Formula & experiment & Method & CBM effective mass [m₀] \\
\hline
cubic KTaO3 & electron mass = 0.8 m_e (perovskite, density-of-states, Seebeck coefficient) & LDA (VWN) & 0.38 \\